Calculated properties

When HfSSe (P3m1) (+1% biaxial strain in the (0001) plane) is calculated with vdW-DF, the energy relative to the unstrained cell is 2.158 meV/atom and the mean in-plane stress, positive in tension is 1.322 GPa. When MoS₂Se₆W₃ (P3m1) (-1% uniaxial strain along [1-100]) is calculated with GFN1-xTB (tight binding), the energy relative to the unstrained cell is 0.998 meV/atom and the uniaxial stress, positive in tension is -1.752 GPa. When IrNiSi₂ (Pmn2₁) (+2.25% shear strain between [100] and [001]) is calculated with MACE-MPA-0 (machine-learned potential), the energy relative to the unstrained cell is 2.582 meV/atom and the shear stress is 2.725 GPa. We ran rigid-ion Morse (force field) on Ba₃O₉Sn₂Zr (P4/mmm) (-0.5% uniaxial strain along [001]) and found that its energy relative to the unstrained cell is 0.293 meV/atom and its uniaxial stress, positive in tension is -1.314 GPa. When HfS₂Se₂Sn (P3m1) (+3% biaxial strain in the (0001) plane, other dimensions held) is calculated with PBE+D3(BJ), the energy relative to the unstrained cell is 18.72 meV/atom and the mean in-plane stress, positive in tension is 3.973 GPa. We ran EAM (force field) on Pt4CuAl10 (I4/mmm) (+2.4% uniaxial strain along [110]) and found that its energy relative to the unstrained cell is 0.775 meV/atom and its uniaxial stress, positive in tension is 0.470 GPa. When Li2Ag3In3 (Cm) (+3% biaxial strain in the (001) plane, other dimensions held) is calculated with PET-OMAD-S (machine-learned potential), the energy relative to the unstrained cell is 13.11 meV/atom and the mean in-plane stress, positive in tension is 3.553 GPa. We ran SCAN on cubic Rb3Bi (Fm-3m) (+0.75% uniaxial strain along [111]) and found that its energy relative to the unstrained cell is 0.193 meV/atom and its uniaxial stress, positive in tension is 0.191 GPa. We ran PW91 on AsLi₂O₆Ta (R3) (+2.4% biaxial strain in the (0001) plane) (remark: doubtful: it includes the strain energy of another functional's geometry) and found that its energy relative to the unstrained cell is 7.773 meV/atom. When O₆PbSnSr₂ (C2/m) (+1.5% biaxial strain in the (001) plane) is calculated with DFT (PBE), the energy relative to the unstrained cell is 3.629 meV/atom and the mean in-plane stress, positive in tension is 2.731 GPa. We ran SevenNet-0 (machine-learned potential) on As₂In₈P₃Sb₃ (Pm) (-1.5% biaxial strain in the (100) plane) and found that its energy relative to the unstrained cell is 2.824 meV/atom and its mean in-plane stress, positive in tension is -0.997 GPa. When O₄SiTi (C2) (+2% biaxial strain in the (010) plane) is calculated with MACE-MPA-0 (machine-learned potential), the energy relative to the unstrained cell is 4.263 meV/atom and the mean in-plane stress, positive in tension is 2.166 GPa. When CHfN₂Ti₂ (I4mm) (+2.4% biaxial strain in the (001) plane, other dimensions held) is calculated with PET-MAD-S 1.6 (machine-learned potential), the energy relative to the unstrained cell is 22.85 meV/atom and the mean in-plane stress, positive in tension is 13.45 GPa. When Ti2CO2 (I-4m2) (+1% uniaxial strain along [100]) is calculated with DFT (r2SCAN), the energy relative to the unstrained cell is 0.756 meV/atom and the uniaxial stress, positive in tension is 1.804 GPa. When PtSiZr (P4₂22) (+1% uniaxial strain along [100]) is calculated with PET-OMAD-S (machine-learned potential), the energy relative to the unstrained cell is 0.234 meV/atom and the uniaxial stress, positive in tension is 0.470 GPa. When CaCl₄Mg (C2/m) (+2% uniaxial strain along [010], other dimensions held) is calculated with PBE+D3(BJ), the energy relative to the unstrained cell is 1.677 meV/atom and the uniaxial stress, positive in tension is 1.060 GPa. When GeSi7 (Pm) (+4.5% shear strain between [010] and [100]) is calculated with PET-OMat-S (machine-learned potential), the energy relative to the unstrained cell is 6.549 meV/atom and the shear stress is 2.224 GPa. When Se₂Te (P4₃2₁2) (+1% biaxial strain in the (110) plane) is calculated with PET-OMAD-S (machine-learned potential), the energy relative to the unstrained cell is 1.151 meV/atom and the mean in-plane stress, positive in tension is 0.635 GPa. When Ruddlesden–Popper La₂Li₂O₁₀Ti₃ (+2% biaxial strain in the (110) plane, other dimensions held) is calculated with DFT (PBEsol), the energy relative to the unstrained cell is 7.626 meV/atom and the mean in-plane stress, positive in tension is 5.626 GPa. We ran optB88-vdW on O₅Ta₂ (Cmmm) (-1% biaxial strain in the (100) plane) and found that its energy relative to the unstrained cell is 4.647 meV/atom and its mean in-plane stress, positive in tension is -4.855 GPa. When Cd₃In₂O₈Sn (Cm) (+0.8% biaxial strain in the (010) plane) is calculated with DFT (PBEsol), the energy relative to the unstrained cell is 0.639 meV/atom and the mean in-plane stress, positive in tension is 1.040 GPa. When Ge₉Si (R3m) (+1% uniaxial strain along [11-20]) is calculated with DFT (LDA), the energy relative to the unstrained cell is 0.902 meV/atom and the uniaxial stress, positive in tension is 1.336 GPa. When Y2C2N4O (C2/c) (+0.5% biaxial strain in the (001) plane) is calculated with MACE-MPA-0 (machine-learned potential), the energy relative to the unstrained cell is 0.420 meV/atom and the mean in-plane stress, positive in tension is 1.051 GPa. When BN (Fmm2) (+1.5% biaxial strain in the (010) plane) is calculated with DFT (LDA), the energy relative to the unstrained cell is 12.49 meV/atom and the mean in-plane stress, positive in tension is 16.15 GPa.